DFT results

Fe5Co (space group P-3m1), Cu substituting for Fe (site 3 of 3), under -0.8% of biaxial strain in the (0001) plane ({111} on the underlying cubic axes), 20% Cu by DFT (PBE) (remark: doubtful) => lattice volume change on a per-atom basis 4.077 %
AlCuLi6 (space group P-6m2), substitutional Ag on the Li site (site 1 of 2), 16.7% Ag by r2SCAN meta-GGA (remark: doubtful) => lattice volume change on a per-atom basis -5.311 %
ScNbS2Se2 (space group P3m1), Cl substituting for Se (next to 3 Sc), 25% Cl by PBE+D3(BJ) => lattice volume change on a per-atom basis 2.914 %
Rh3Te2 (space group Cmcm), substitutional Br on the Te site (7-fold site), 25% Br by DFT (PBEsol) => lattice volume change on a per-atom basis -1.310 %
tetragonal CsAuI3 (space group I4/mmm), Te substituting for I (site 2 of 2), 8.33% Te by DFT (PBE) => lattice volume change on a per-atom basis 4.731 %
α-quartz SiO2 (space group P3221), N substituting for O, 16.7% N by DFT (PBEsol) (remark: doubtful) => lattice volume change on a per-atom basis 2.409 %